{"compound": "(112̄) Ca₅Si₂N₆ surface", "space_group": "No. 15", "method": "r2SCAN+rVV10", "valence band maximum below the vacuum level [eV]": 3.22}
{"compound": "(0001) ilmenite-type NbNaO₃ surface", "space_group": "No. 148", "method": "r²SCAN", "valence band maximum below the vacuum level [eV]": 5.59}
{"compound": "(102) FeSm₂SrS₅ surface", "space_group": "No. 140", "method": "r²SCAN", "remark": "4f levels left out", "valence band maximum below the vacuum level [eV]": 4.48}
{"compound": "(111̄) CsSb₂F₇ surface", "space_group": "No. 15", "method": "r²SCAN", "valence band maximum below the vacuum level [eV]": 7.12}
{"compound": "(100) Mn₄Sr₇O₁₅ surface", "space_group": "No. 14", "method": "r²SCAN", "valence band maximum below the vacuum level [eV]": 3.53}
{"compound": "BaGaAlSe4", "space_group": "P4/nbm", "system": "(100) surface", "method": "r2SCAN+rVV10", "valence band maximum below the vacuum level [eV]": 6.17}
{"compound": "(101) VSrKO₄ surface", "space_group": "No. 19", "method": "r²SCAN", "valence band maximum below the vacuum level [eV]": 5.34}
{"compound": "(010) YBaF₅ surface", "space_group": "No. 15", "method": "r²SCAN", "valence band maximum below the vacuum level [eV]": 7.31}
{"compound": "(010) LaSI surface", "space_group": "No. 61", "method": "r²SCAN", "valence band maximum below the vacuum level [eV]": 6.50}
{"compound": "CaY2Se4", "space_group": "P2/m", "system": "(111) surface", "method": "r²SCAN", "valence band maximum below the vacuum level [eV]": 5.53}
{"compound": "monoclinic GaAlO3", "space_group": "C2/m", "system": "(100) surface", "method": "r²SCAN", "valence band maximum below the vacuum level [eV]": 7.11}
{"compound": "(010) In₃AsP₂ surface", "space_group": "No. 9", "method": "r2SCAN+rVV10", "valence band maximum below the vacuum level [eV]": 5.32}
{"compound": "Zn2GaO2N", "space_group": "Cmc21", "system": "(100) surface", "method": "r2SCAN+rVV10", "valence band maximum below the vacuum level [eV]": 5.78}
{"compound": "(100) spinel Mg₂GeO₄ surface", "method": "r²SCAN", "valence band maximum below the vacuum level [eV]": 7.69}
{"compound": "(001) CsKCl₂O₈ surface", "space_group": "No. 11", "method": "r²SCAN", "valence band maximum below the vacuum level [eV]": 7.74}
{"compound": "(100) CdCu₂SiTe₂Se₂ surface", "space_group": "No. 5", "method": "r²SCAN", "valence band maximum below the vacuum level [eV]": 4.86}
{"compound": "(201̄) V₅Se₄ surface", "space_group": "No. 12", "method": "r²SCAN", "valence band maximum below the vacuum level [eV]": 4.01}
{"compound": "(010) Sn₇Ti₃O₂₀ surface", "space_group": "No. 65", "method": "r²SCAN", "valence band maximum below the vacuum level [eV]": 7.60}
{"compound": "(110) ordered In₀.₅Al₀.₅Bi surface", "space_group": "No. 122", "method": "r2SCAN+rVV10", "valence band maximum below the vacuum level [eV]": 4.40}
{"compound": "(001) distorted inverse spinel VCuLiO₄ surface", "method": "r²SCAN", "valence band maximum below the vacuum level [eV]": 6.72}
{"compound": "CuMnO2", "space_group": "C2/m", "system": "(100) surface", "method": "r2SCAN+rVV10", "valence band maximum below the vacuum level [eV]": 5.11}
{"compound": "(010) NbBiO₄ surface", "space_group": "No. 36", "method": "r²SCAN", "valence band maximum below the vacuum level [eV]": 6.90}
{"compound": "LaRhO3", "space_group": "Pnma", "system": "(121) surface", "method": "r2SCAN+rVV10", "valence band maximum below the vacuum level [eV]": 4.86}
{"compound": "Ca3Ga4O9", "space_group": "Cmm2", "system": "(110) surface", "method": "r²SCAN", "valence band maximum below the vacuum level [eV]": 5.90}